First-principles data

With PET-MAD (a learned potential), we obtain for the interfacial Si hop in Si(110)/SiO2 (model B, path O-Si⁴⁺-O around site 9, θ(Si-O-Si) = 130°, 122°) a formation energy with respect to the atom in crystalline silicon of 3.74 eV and a total-energy change for the migration step of -1.29 eV.